Rh2Pd [P-3m1, no. 164], neutral B interstitial, 27-atom cell; DFT-LDA; density of states within about 0.4 eV of the Fermi level 1.486 states/eV per atom
Ta3InB2 [P63/mmc], neutral Ta vacancy (6-fold site), 36-atom cell, from the pure elements; r2SCAN+rVV10 (remark: doubtful: it includes the strain energy of another functional's geometry); defect formation energy 7.9 eV